DFT results

r2SCAN+rVV10 predicts that a shorted capacitor of wurtzite Al0.67Sc0.33N (0001) between N-ended ZrN(111) electrodes (8 cation planes thick, ordered alloy with zigzag chains of the rarer cation, rock-salt ZrN strained to fit the film, abrupt single-domain model, at the interface that the polarization points toward) (remark: not checked against measurements; an electrode reconstructed) has an areal density of Al(film)–Zr(electrode) contacts of 21.7 per nm², a min. contact length (film Al to electrode Zr) of 3.40 Å, a mean contact distance between the film's aluminum and the electrode's zirconium atoms of 3.44 Å, an areal density of Sc(film)–Zr(electrode) contacts of 10.9 per nm², a min. contact length (film Sc to electrode Zr) of 3.56 Å and a mean contact distance between the film's scandium and the electrode's zirconium atoms of 3.59 Å.